Computed values

La$_2$Cu$_7$In$_3$ (P2/m)
functional: DFT-r2SCAN
ħω_p: 4.33 eV
Fermi velocity v$_F$ (rms): 5.36 ×10⁵ m/s
ρ$_0$ × λ: 14.9 ×10⁻¹⁶ Ω m²
minimum plasma frequency: 3.80 eV
largest principal plasma frequency: 4.81 eV
figure of merit ρλ along the optimal transport axis: 12.3 ×10⁻¹⁶ Ω m²

Co$_2$GeTa$_4$Se$_{12}$ (C2/m)
functional: r²SCAN+rVV10
ħω_p: 1.09 eV
Fermi velocity v$_F$ (rms): 2.69 ×10⁵ m/s
ρ$_0$ × λ: 134 ×10⁻¹⁶ Ω m²
minimum plasma frequency: 0.26 eV
largest principal plasma frequency: 1.81 eV
figure of merit ρλ along the optimal transport axis: 52.9 ×10⁻¹⁶ Ω m²

ZrAtBr$_2$ (Ama2)
functional: r²SCAN+rVV10
ħω_p: 0.60 eV
Fermi velocity v$_F$ (rms): 2.47 ×10⁵ m/s
ρ$_0$ × λ: 437 ×10⁻¹⁶ Ω m²
minimum plasma frequency: 0.21 eV
largest principal plasma frequency: 0.99 eV
figure of merit ρλ along the optimal transport axis: 198 ×10⁻¹⁶ Ω m²

IrAlSi (Pmn21)
functional: DFT-r2SCAN
ħω_p: 4.04 eV
Fermi velocity v$_F$ (rms): 5.51 ×10⁵ m/s
ρ$_0$ × λ: 18.0 ×10⁻¹⁶ Ω m²
minimum plasma frequency: 3.28 eV
largest principal plasma frequency: 5.21 eV
figure of merit ρλ along the optimal transport axis: 11.7 ×10⁻¹⁶ Ω m²

RhFeScSi2 (I-4m2, no. 119)
functional: DFT-r2SCAN
ħω_p: 3.14 eV
Fermi velocity v$_F$ (rms): 3.70 ×10⁵ m/s
ρ$_0$ × λ: 19.5 ×10⁻¹⁶ Ω m²
minimum plasma frequency: 2.89 eV
largest principal plasma frequency: 3.58 eV
figure of merit ρλ along the optimal transport axis: 15.5 ×10⁻¹⁶ Ω m²

Cr$_4$RhIr (F-43m)
functional: DFT-r2SCAN
ħω_p: 3.91 eV
Fermi velocity v$_F$ (rms): 3.65 ×10⁵ m/s
ρ$_0$ × λ: 13.8 ×10⁻¹⁶ Ω m²

VAlGe (P3$_2$12)
functional: DFT-r2SCAN
ħω_p: 1.83 eV
Fermi velocity v$_F$ (rms): 2.05 ×10⁵ m/s
ρ$_0$ × λ: 33.7 ×10⁻¹⁶ Ω m²
minimum plasma frequency: 1.68 eV
largest principal plasma frequency: 1.90 eV
figure of merit ρλ along the optimal transport axis: 31.3 ×10⁻¹⁶ Ω m²

TiMoAl$_6$ (P4/mmm)
functional: DFT-r2SCAN
ħω_p: 1.93 eV
Fermi velocity v$_F$ (rms): 3.16 ×10⁵ m/s
ρ$_0$ × λ: 45.7 ×10⁻¹⁶ Ω m²
minimum plasma frequency: 1.91 eV
largest principal plasma frequency: 1.98 eV
figure of merit ρλ along the optimal transport axis: 45.1 ×10⁻¹⁶ Ω m²

V$_2$Se$_3$ (C2/c)
functional: DFT-r2SCAN
ħω_p: 0.89 eV
Fermi velocity v$_F$ (rms): 1.74 ×10⁵ m/s
ρ$_0$ × λ: 118 ×10⁻¹⁶ Ω m²
minimum plasma frequency: 0.70 eV
largest principal plasma frequency: 1.15 eV
figure of merit ρλ along the optimal transport axis: 76.0 ×10⁻¹⁶ Ω m²

CoPd5Pt6 (Immm)
functional: DFT-r2SCAN
ħω_p: 5.25 eV
Fermi velocity v$_F$ (rms): 3.61 ×10⁵ m/s
ρ$_0$ × λ: 7.94 ×10⁻¹⁶ Ω m²
minimum plasma frequency: 4.98 eV
largest principal plasma frequency: 5.56 eV
figure of merit ρλ along the optimal transport axis: 7.14 ×10⁻¹⁶ Ω m²

Pt$_2$AgAu (C2/m)
functional: DFT-r2SCAN
ħω_p: 6.99 eV
Fermi velocity v$_F$ (rms): 8.34 ×10⁵ m/s
ρ$_0$ × λ: 8.94 ×10⁻¹⁶ Ω m²
minimum plasma frequency: 6.14 eV
largest principal plasma frequency: 7.68 eV
figure of merit ρλ along the optimal transport axis: 7.40 ×10⁻¹⁶ Ω m²

Y$_3$Ag (Pnma)
functional: DFT-r2SCAN
ħω_p: 1.22 eV
Fermi velocity v$_F$ (rms): 1.73 ×10⁵ m/s
ρ$_0$ × λ: 61.1 ×10⁻¹⁶ Ω m²
minimum plasma frequency: 1.20 eV
largest principal plasma frequency: 1.26 eV
figure of merit ρλ along the optimal transport axis: 56.7 ×10⁻¹⁶ Ω m²